{"formula": "intermetallic Sc3Pd4Ga", "sg": "P4/mmm, #123", "xc": "r²SCAN", "remark": "metallic, and in good metals electrons carry most of the heat", "K/μ": 4.17, "longitudinal acoustic velocity [km/s]": 4.67, "S-wave velocity VS [km/s]": 1.99, "mean sound speed [km/s]": 2.25, "Debye characteristic temperature [K]": 261, "minimum lattice contribution to the thermal conductivity [W m-1 K-1]": 0.73}
{"formula": "CeCu2Si2", "sg": "I4/mmm", "xc": "r²SCAN", "ħω_p [eV]": 2.58, "rms Fermi velocity ⟨v_F²⟩^(1/2) [×10⁵ m/s]": 3.08, "ρ0λ product [×10⁻¹⁶ Ω m²]": 25.2, "minimum unscreened plasma frequency [eV]": 2.39, "Drude plasma energy (maximum over directions) [eV]": 2.67, "best-axis ρλ [×10⁻¹⁶ Ω m²]": 23.6}
{"formula": "barium rhodium oxide (Ba4RhO)", "sg": "Cmcm, #63", "xc": "r²SCAN", "imaginary dielectric function ε2 (interband only) at 3 eV": 5.3, "imaginary dielectric function ε2 (interband only) at 5 eV": 3.1}
{"formula": "C5H15NO7P2", "sg": "P-1", "xc": "r2SCAN+rVV10 shifted to the HSE06 gap", "refractive index extrapolated to infinite wavelength": 1.58, "optical dielectric constant": 2.49, "optical constant n at 589 nm": 1.59, "zero-frequency electronic birefringence Δn(0)": 0.039, "optical birefringence at 589 nm": 0.040, "Abbe coefficient": 76}
{"formula": "intermetallic Y2NiZn7", "sg": "P-4m2, #115", "xc": "r²SCAN", "absorption cross section per unit volume of a small sphere in water from 400 to 700 nm [μm²/μm³]": 29, "absorption cross section per unit volume of a small sphere in water from 700 to 1350 nm [μm²/μm³]": 3.6}
{"formula": "lanthanum rhodium phosphide (La3Rh7P2)", "sg": "Cmmm, #65", "xc": "r²SCAN", "remark": "metallic, and in good metals electrons carry most of the heat", "K/μ": 2.84, "longitudinal acoustic velocity [km/s]": 4.83, "S-wave velocity VS [km/s]": 2.37, "mean sound speed [km/s]": 2.66, "Debye characteristic temperature [K]": 302, "minimum lattice contribution to the thermal conductivity [W m-1 K-1]": 0.77}
{"formula": "CaInGa", "sg": "C2/m", "xc": "r²SCAN", "imaginary dielectric function ε2 (interband only) at 3 eV": 16, "imaginary dielectric function ε2 (interband only) at 5 eV": 4.9}
{"formula": "iron iridium phosphide (FeIrP)", "sg": "F-43m, #216", "xc": "r²SCAN", "unscreened Drude plasma frequency ħω_p [eV]": 4.14, "lowest bulk plasmon energy [eV]": 22.37, "LSPR quality factor −ε′/ε″ (λ = 633 nm)": 0.15, "solar absorptivity of the opaque material [%]": 38, "daylight transmission at 10 nm thickness [%]": 19, "mean imaginary part of the interband dielectric function from 800 to 2500 nm": 47}
{"formula": "yttrium platinum gallium silicide (Y2Pt3GaSi4)", "sg": "P-4m2, #115", "xc": "r²SCAN", "average Bader charge of Y [e]": 1.78, "average Bader charge of Pt [e]": -2.13, "average Bader charge of Ga [e]": 0.13, "average Bader charge of Si [e]": 0.68}
{"formula": "Th(C2O4)2·4H2O", "sg": "C2/c, #15", "xc": "r2SCAN+rVV10 shifted to the HSE06 gap", "n (E ∥ b, λ = 589 nm)": 1.60, "n (λ = 589 nm, E at 16° to a)": 1.63, "refractive index (589 nm, 43° from c)": 1.70}
{"formula": "cerium neodymium samarium nitride (Ce3Nd4SmN8)", "sg": "R-3m, #166", "xc": "r²SCAN", "ρ × λ (worst axis) [×10⁻¹⁶ Ω m²]": 39.7}
{"formula": "PaTlOS2", "sg": "P4/mmm, #123", "xc": "r²SCAN", "volume per atom [A^3/atom]": 24.1}
{"formula": "titanium tin sulfide (TiSnS2)", "sg": "R-3m, #166", "xc": "r²SCAN", "reflectance at 450 nm [%]": 45, "reflectance at 550 nm [%]": 55, "reflectance at 633 nm [%]": 54, "reflectance at 650 nm [%]": 53}
{"formula": "intermetallic Au5CdAl2", "sg": "Immm, #71", "xc": "r²SCAN", "average Bader charge of Au [e]": -0.91, "average Bader charge of Cd [e]": 0.58, "average Bader charge of Al [e]": 1.99}
{"formula": "barium disulfate (BaS2O7)", "sg": "P-1, #2", "xc": "r²SCAN", "mean Ba Bader volume [Å³]": 25.7, "mean S Bader volume [Å³]": 3.8, "mean O Bader volume [Å³]": 17.2}
{"formula": "dysprosium ruthenium germanide (Dy2Ru3Ge5)", "sg": "Ibam, #72", "xc": "r²SCAN", "imaginary dielectric function ε2 (interband only) at 3 eV": 15, "imaginary dielectric function ε2 (interband only) at 5 eV": 12}